Simulation summary

When the reaction O-H* + RuO4 → O-RuO3(OH)* at a full inhibitor layer of butylphosphonic acid (bound by BuPO3H2 + OH* → PC4H10O3* + H2O; 3.4 per nm²) on amorphous SiO<sub>2</sub> with 4.1×10¹⁴ OH/cm² (surface cell area 1.45 nm²) is calculated with r2SCAN+rVV10 (remark: not checked against measurements; one patch of a glass that a learned potential made; the slab has a lower form), the transition-state energy relative to the separated reactants is 1.37 eV, the activation energy from the adsorbed state is 2.09 eV, the change in transition-state energy on inhibition, inhibited minus uninhibited, most favourable site on each surface is 0.74 eV and the reaction energy before product desorption, relative to the separated reactants is 1.35 eV.
We ran r2SCAN+rVV10 on the reaction [C4H9S]* + Ru(PhEt)(Et-chd) → [C4H9S]Ru(PhEt)* + Et-chd (Ru(PhEt)(Et-chd) = (1-ethyl-1,4-cyclohexadiene)(ethylbenzene)ruthenium) at a full inhibitor layer of butanethiol (bound by BuSH → C4H9S* + ½ H2; 5.7 per nm²) on bare Ru(0001) (1.57 nm² cell) (remark: not checked against measurements; from a constrained structure, not a true saddle; its electronic state is in doubt) and found that its transition-state energy relative to the separated reactants is 6.49 eV and its activation energy from the adsorbed state is 7.06 eV.
When the reaction [C5H7O2]* + HfCp2Me2 → Me* + [C5H7O2]Hf(C5H5)2Me (HfCp2Me2 = bis(cyclopentadienyl)dimethylhafnium) at a full inhibitor layer of acetylacetone (enol) (bound by Hacac + NH2* → C5H7O2* + NH3; 3.4 per nm²) on a-Si<sub>3</sub>N<sub>4</sub> surface bearing 4.3 NH<sub>2</sub> groups and 4.3 NH groups per nm² (surface cell area 1.16 nm²) is calculated with optB88-vdW//r2SCAN+rVV10 (remark: not checked against measurements; from a constrained structure, not a true saddle; its edge-sharing tetrahedra may be unusually reactive; one patch of a glass that a learned potential made; the slab has a lower form), the transition-state energy relative to the separated reactants is 4.27 eV and the activation energy from the adsorbed state is 5.19 eV.